Simulation summary

Task: estimate the HSE result for niobium incorporated on the zirconium sublattice (NbZr) in m-O$_2$Zr (overall spin moment 0 μB when the defect charge is +1, 1 μB when it is 0) (remark: such barriers missed their lab check, and real ones can be far lower).
Answer: electron capture barrier E$_b$ (classical, CCD, initial charge state q = +1) 0.09 eV and ΔE$_b$ for e⁻ capture (Marcus), initial charge state +1 0.09 eV

Q: What does optB86b-vdW give for a bilayer of GaSe-type Ga2SeTe (Se-Ga-Ga-Te from the bottom) on SnSe2 in AbC BccB stacking (stacking notation starts at the bottom, capitals mark anions, common in-plane lattice imposed on the layers) (remark: not checked against measurements; rough, as the gap is nearly or fully closed)?
A: The change in electrostatic potential from the bottom vacuum to the top vacuum is 518.4 mV, the rigid-layer shear (C) mode frequency is 13.4 cm-1 and the rigid-layer LBM frequency is 25.3 cm-1.

Q: What does optB88-vdW//rev-vdW-DF2 give for the reaction step from Zn(C$_2$H$_5$)$_2$F* and WOF$_3$* to WO(C$_2$H$_5$)F$_3$* and Zn(C$_2$H$_5$)F* on the W(110) facet (remark: this method puts whole depositions too far uphill; an adsorbate has partly split)?
A: The energy of reaction with all species adsorbed separately is 0.15 eV.

Q: What does HSE give for a complex of a Ga vacancy and added H near the a-HfO$_2$/a-InGaZnO$_4$ heterointerface (distance from interface 1 into the amorphous InGaZnO$_4$: 1.0 Å) (remark: one site in one model)?
A: The spin-only total magnetic moment of the supercell, charge state +3 is 1 Bohr magnetons, the distance from the H atom to its nearest bonded neighbor, O, in the +3 charge state is 0.962 angstrom, the intrinsic atomic orbital (IAO) partial charge of H in charge state +3 is 0.38 e and the maximum Hirshfeld spin moment on a single atom (O), charge state +3 is 0.52 Bohr magnetons.

Task: estimate the LAK on r2SCAN geometries result for an O atom (bonded to 3 In and 1 Zn; 3.17 Å from the defect) at an O vacancy (charge +2; the missing O was bonded to 3 In and 1 Zn; nearest metals Zn at 2.0 Å, In at 2.4 Å, In at 2.5 Å, In at 2.6 Å and In at 3.3 Å) in amorphous In-Zn-O with In:Zn = 2:1 (remark: such values missed their lab check; a learned potential made the glass; the sign means little, as η is near 1).
Answer: C_Q(¹⁷O) 1.30 MHz

Task: estimate the HSE06 ΔSCF on r2SCAN+rVV10 geometries result for a Cl atom (bonded to Hf, and to Hf of the surface) of intact adsorbed HfCp2Cl2 on hydroxylated monoclinic HfO2(-111), with 2.3 terminal OH and 2.3 bridging OH per nm² (coverage 0.76 per nm²) (remark: its lab check passed, but had no case like this).
Answer: E$_B$(Cl 2p3/2) (adsorbate-free surface E$_{vac}$ = 0, calibrated to one experimental line) 203.42 eV

Task: estimate the transition-state theory on PBEsol result for a single Fe adatom at a type-A step edge (square microfacet) of Ru(0001) (remark: the same calculation in r2SCAN+rVV10 missed its lab check on barriers).
Answer: hop frequency per pathway along the bottom of the step at 25 °C 0.29 s⁻¹, hop frequency per pathway along the bottom of the step at 100 °C 140 s⁻¹, hop frequency per pathway along the bottom of the step at 250 °C 160000 s⁻¹ and hop frequency per pathway along the bottom of the step at 400 °C 7.9e+06 s⁻¹

Task: estimate the HSE result for an O vacancy near the interface of amorphous HfO2 on amorphous Al2O3 (1.9 Å into the amorphous HfO2 from interface 1, at a site bonded to 3 Hf) (remark: one site in one model).
Answer: spin-only total magnetic moment of the supercell, charge state -2 0.00 Bohr magnetons and minimum Hf–Hf distance across the vacancy (q = -2) 3.31 angstrom

Task: estimate the ωB97M-V/C-PCM//B3LYP-D4 result for the aqueous cleavage of the Ti-N bond of Ti(OOH)(OH)2-NHTi(OH)3 (a cluster model of titanium nitride in peroxide) by HO2⁻ (keeping its O-O bond) (3 additional explicit waters, etchant concentration 1 mol/L, via initial coordination of the entering group to the metal) (remark: this method missed its lab check; the change with temperature is unreliable; the metal has fewer neighbors than in many solids, so may react far more easily than its film; the metal may hold too few waters; ωB97M-V's barriers on metals are below measured ones; forms with a further bridge, which can be much lower, were left out).
Answer: decadic logarithm of the Eyring–Polanyi rate per bond in s⁻¹ at 80 °C with etchant at 1 mol dm⁻³ 8.0

Q: What does r2SCAN on HSE06 geometries give for a pair made of scandium incorporated on the gallium sublattice and a nitrogen interstitial (Sc$_{\mathrm{Ga}}$–N$_{\mathrm{i}}$) in wurtzite GaN (space group No. 186) (charge +2, spin 1/2, about Cs symmetry, nucleus: Ga with 4 N at 1.94 to 1.96 Å, 3.57 Å from the atom with the most spin) (remark: the isotropic part lacks core polarization; in a test radical the isotropic part was over 25% off the all-electron value)?
A: The isotropic hf interaction constant a of ⁶⁹Ga is -6.53 MHz and the ⁶⁹Ga anisotropic hyperfine parameter b (A∥ = a + 2b) is -0.33 MHz.

Q: What does HISS give for non-defect Si-O bond near the interface of a-SiO$_2$ covered by a-Al$_2$O$_3$ (0.4 Å into the amorphous Al2O3 from interface 1, total charge 0, reaction: among the atoms of Si-O + a free H atom, a step that breaks Al-O, Al-O and Al-O and forms Al-O and O-H) (remark: one path at one site in one model; a more direct path may be much lower; not checked against measurements)?
A: The barrier for the forward reaction is 1.99 eV and the reverse barrier is 0.89 eV.

Q: What does r2SCAN+rVV10 give for the reaction O-H* + BF3 → O-BF2* + HF (first ligand exchange) on α-cristobalite SiO$_2$(101) surface with 4.9 single silanol groups/nm² (1.63 nm² supercell) (remark: not checked against measurements)?
A: The pre-reaction adsorption energy (negative = energetically favorable) is -0.69 eV, the overall reaction energy ΔE (isolated reactants → isolated products) is -0.01 eV, the relative energy of the adsorbed product state before desorption (separated reactants = 0) is -0.63 eV and the desorption energy of the gas-phase product is 0.62 eV.

Q: What does r2SCAN on HSE06 geometries give for vanadium (V, which isn't a vacancy) on Ga's site in beta-Ga2O3 (space group C2/m) (charge 0, spin 1, on the Ga site with 6 O at a mean 2.00 Å, about Cs symmetry, nucleus: O with 2 Ga at 1.83 to 1.94 Å and 1 V at 1.98 Å, 1.98 Å from the atom with the most spin, mean of 2 alike) (remark: in a test radical the isotropic part was over 25% off the all-electron value)?
A: The isotropic ¹⁷O hyperfine constant A$_{iso}$ is -0.14 MHz and the A$_{dip}$(¹⁷O) (A∥ = A$_{iso}$ + 2A_dip) is 0.85 MHz.

Task: estimate the B3LYP-D4/C-PCM result for the first intermediate in the aqueous cleavage of the Si-N bond of SiF3-NHSiH3 (a cluster model of silicon nitride) by H3PO4 (6 further explicit waters, etchant at 1 mol/L, associative path; at this point: adduct).
Answer: distance between the central Si and the leaving N 1.722 angstrom, Si-O bond length (entering group) 1.677 angstrom and ∠(new ligand–central atom–leaving group) 120 degrees

Q: What does ωB97M-V/SMD//B3LYP-D4 give for the aqueous cleavage of the Ta-O bond of TaO(OH)2-OTaO(OH)2 (a cluster model of Ta2O5) by NH3 (3 further explicit waters, etchant at 1 mol/L, a path on which the metal first binds the new group) (remark: this method missed its lab check; includes the metal's uptake of water; the metal may hold too few waters; forms with a further bridge, which can be much lower, were left out)?
A: The TS1 electronic energy relative to infinitely separated reactants (Ta-N bond forming, H transferring) is -115.0 kJ mol⁻¹ and the ΔE(TS2, Ta–O cleavage) relative to separated reactants is -118.4 kJ mol⁻¹.

Task: estimate the HSE result for Os on Mg's site in MgO (space group Fm-3m) (net spin 3 μB at charge +3 and 2 μB at charge +2) (remark: such energies were too low in their lab check).
Answer: vertical optical emission energy, conduction band to defect, charge +3 before capture 3.97 eV, E$_{opt}$ (vertical), electron photoionization to the conduction band from charge +2 6.22 eV, vertical luminescence energy for valence-band hole capture, initial defect charge +2 0.32 eV and vertical photoionisation energy for hole release from charge state +3 2.57 eV

Q: What does rev-vdW-DF2 give for CH$_2$CHCH(CH$_2$)O(a) → CH$_2$CCH(CH$_2$)O(a) + H(a) on the Ir(100) facet (remark: not checked against measurements)?
A: The energy of reaction with all species adsorbed separately is -0.09 eV.

Q: What does r2SCAN+rVV10 give for the reaction O(surface) + 1/2 S2(g) → S(surface) + 1/2 O2(g) on initially bare amorphous Al2O3, after replacing 14.4 O per nm² by S (1.11 nm² cell) (remark: not checked against measurements; a rebuilt layer, which a real surface needn't reach; one patch of a glass that a learned potential made; the slab may be too thin)?
A: The cumulative average reaction energy up to this coverage, starting from zero is 2.48 eV.

Task: estimate the RPBE//rev-vdW-DF2 result for the reaction of adsorbed cyclo[C(CH$_2$CH$_3$)CH(O)CHCHCH] with adsorbed O to adsorbed cyclo[C(CHCH$_3$)CH(O)CHCHCH] and OH on Rh(100).
Answer: reaction barrier referenced to the separately adsorbed reactants 0.86 eV

Q: What does LAK on r2SCAN geometries give for the F-43m InAs host with mercury incorporated at 3.12% of the indium lattice positions (5.6×10²⁰ cm⁻³) (neutral dopants in a periodic supercell, lattice constants fixed at the undoped r2SCAN+rVV10 values, without SOC) (remark: not checked against measurements)?
A: The carrier group velocity at the Fermi surface divided by that of the pristine host band, corrected for the array's zone folding is 1, the band-unfolding weight on the Fermi surface is 85 %, the Hg-derived fraction of the band at the Fermi level E$_F$ is 5.1 % and the site-projected band weight at the Fermi surface (replaced atom, before doping) is 0.8 %.

Task: estimate the r2SCAN+rVV10 result for the reaction OH* + MeOH → OMe* + H2O (surface group's replacement) on hydroxylated TiO$_2$ (anatase) (001), 4.7 terminal OH/nm^2 (1.28 nm² surface cell).
Answer: q$_B$(reacting Ti, TS) 2.33 e and q$_B$(reacting H, TS) 0.65 e

Task: estimate the LAK on r2SCAN geometries result for an O atom (bonded to 2 Ga and 1 Zn; 2.82 Å from the defect) at an O vacancy holding one H (charge -1; as H on metal; the missing O was bonded to 2 Ga and 1 Zn; nearest metals Ga at 1.2 Å, Ga at 1.7 Å, Zn at 2.7 Å, Ga at 3.5 Å and Zn at 3.6 Å) in amorphous Ga-Zn-O with Ga:Zn = 1:1 (remark: such values missed their lab check; a learned potential made the glass; metals trap two of the electrons).
Answer: C_Q(¹⁷O) 5.01 MHz

Task: estimate the RPBE result for a single Rh adatom on TiN(111), with a full layer of F in the places of the next N (including any reaction with the surface) (remark: the same calculation in r2SCAN+rVV10 missed its lab check; it reacts with the surface, and a lower structure may well be missing; an idealized termination).
Answer: adatom adsorption energy vs. free atom, sign chosen so that positive means bound 2.80 eV

Q: What does rev-vdW-DF2//r2SCAN+rVV10 give for the reaction HF(g) → F(surface) + 1/2 H2(g) on initially bare Si(111), with adatoms and rest atoms (2×2), after adsorbing 15.6 F per nm² (1.53 nm² cell) (remark: r2SCAN+rVV10 missed its lab check on metals; a rebuilt layer, which a real surface needn't reach)?
A: The cumulative average reaction energy up to this coverage, starting from zero is -1.50 eV.

Task: estimate the HISS result for chromium incorporated on the germanium sublattice (CrGe) in rutile GeO$_2$ (overall spin moment 1 μB when the defect charge is +1, 2 μB when it is 0) (remark: a lower electronic state was found; such values missed their lab check).
Answer: reorganization energy in charge state +1, from the optimized geometry of charge state 0 0.83 eV, Huang–Rhys factor in charge state +1, starting from the geometry of charge state 0 11, effective mode energy in charge state +1, one-dimensional +1/0 configuration coordinate 68 meV, reorganization energy in charge state 0, from the optimized geometry of charge state +1 0.88 eV, Huang–Rhys factor in charge state 0, starting from the geometry of charge state +1 11 and effective mode energy in charge state 0, one-dimensional +1/0 configuration coordinate 70 meV

Task: estimate the r2SCAN ΔSCF result for a pair made of aluminum incorporated on the silicon sublattice and a carbon interstitial (Al$_{\mathrm{Si}}$–C$_{\mathrm{i}}$) in 4H-CSi (4H polytype, charge +3, on the Si site with 4 C at 1.88 to 1.89 Å, atom: Si with 3 C at 1.81 to 1.86 Å, 2.7 Å from the defect) (remark: such values missed their lab check; the frozen core may make Si's shifts 10 to 20% too large).
Answer: ΔE$_B$(Si 2p) relative to the same site in the perfect lattice 1.98 eV, Si 2p XPS chemical shift vs. the mean of all silicon sites in the defect-free crystal 2.00 eV, initial-state contribution to the Si 2p core-level shift relative to the same site in the perfect crystal 2.15 eV and final-state contribution to the Si 2p core-level shift relative to the same site in the perfect crystal -0.17 eV

Task: estimate the ωB97X-D3(BJ) result for the product complex of the gas-phase ligand exchange AlH2Cl + SiH4 → AlH3 + SiH3Cl (singlet).
Answer: entropy relative to the separated reactants at 298 K and 1 bar -115.5 J/(mol K) and net charge of the first reactant fragment from Hirshfeld population analysis -0.04 e

Task: estimate the RPBE at r2SCAN's lattice result for a pair made of boron incorporated on the silicon sublattice and lanthanum incorporated on the hafnium sublattice (BSi–LaHf) in hafnon (HfO$_4$Si) (defect charge 0, Cs point symmetry).
Answer: interatomic distance d_B–O from the defect B, averaged over 2 adjacent O atoms 1.382 angstrom

Q: What does HSE give for an In dangling bond with two As and one O back bonds near the interface between HfO$_2$ and In-terminated InAs(001) (0.2 Å into the InAs from interface 1, its upper cation-terminated (001) face against HfO$_2$) (remark: one site in one model)?
A: The spin-only total magnetic moment of the supercell, charge state +1 is 0.00 Bohr magnetons, the distance from the In atom to its nearest bonded neighbor, O, in the +1 charge state is 2.113 angstrom and the intrinsic atomic orbital (IAO) partial charge of In in charge state +1 is 0.76 e.

Q: What does r2SCAN on r2SCAN+rVV10 geometries give for a surface Cu atom (bonded to 8 Cu, and to Sn of the adsorbate; level with the adsorbate-free surface's top heavy atom; one of 2 alike) beside reacted Sn(NMe2)4 (split into C6H18N3Sn (on Cu) and C2H6N (on Cu)) on bare Cu(100) slab (surface coverage 0.99 nm⁻²) (remark: other products may be lower)?
A: The ground-state Bader charge of Cu is -0.06 e, the Q$_{Bader}$ of Cu (final state, incl. core-hole charge) is 0.42 e and the highest minus lowest initial-state Cu 2p3/2 core-level shift (CLS) among like atoms is 0.10 eV.

Task: estimate the HSE06 ΔSCF on r2SCAN geometries result for a Zn atom (neighbours O at 1.99, 2.08, 2.11 and 2.20 Å; H at 1.62 Å; nearest metal Zn at 3.05 Å; 1.62 Å from the defect) at an O vacancy holding two H (charge 0; as two H on metals; the missing O was bonded to 1 In and 3 Zn; nearest metals Zn at 1.8 Å, In at 1.8 Å, Zn at 2.2 Å, Zn at 2.7 Å and In at 3.2 Å) in amorphous In-Zn-O with In:Zn = 1:2 (remark: not checked against measurements; a learned potential made the glass).
Answer: Zn 2p XPS binding energy shift vs. the mean over Zn atoms in the defect-free film -0.04 eV

Q: What does r2SCAN+rVV10 on rescaled r2SCAN geometries give for an interstitial phosphorus atom (P$_{\mathrm{i}}$) in Si$_2$Ti (space group No. 70) (ground-state site, P source gas: P2) (remark: not checked against measurements; the lowest interstitial has a host atom off its site, which may take a high barrier to reach; in the undisturbed crystal it would dissolve less, bind to vacancies more strongly and perhaps move faster)?
A: The solution energy E$_{sol}$ excluding zero-point energy is 0.90 eV and the dissolution energy with r2SCAN zero-point correction is 0.92 eV.